Simulation summary

Crystal  Symmetry  Functional  Remark  Result  experiment
Li₂MgThTe₄  No. 10  r2SCAN  without LO-TO splitting  maximum zone-center phonon frequency (no LO-TO splitting) 242 cm⁻¹  -
NbRh₄Al₅  No. 123  SCAN  -  enthalpy of formation -1.14 eV/atom  -
TiPtSi  F-43m  GAM  -  volume per atom 16.8 Å3/atom  -
Mg₂InRu₃Ir₃Sn₃  No. 44  HSE06  -  volume per atom 15.7 Å3/atom  -
beta-Al2TiO5  Cmcm  r²SCAN+rVV10  -  enthalpy of formation -3.34 eV/atom  formation enthalpy = -2625.5 kJ/mol (298 K)
Ba2AlTaO6  Fm-3m  LDA  -  volume per atom 12.2 Å3/atom  -
ScPtP  F-43m  PBEsol  -  B_0 143 GPa  -
ordered Cd₀.₂₅Hg₀.₇₅Te  No. 25  PET-OMat-S (machine-learned potential)  without LO-TO splitting  maximum zone-center phonon frequency (no LO-TO splitting) 136 cm⁻¹  -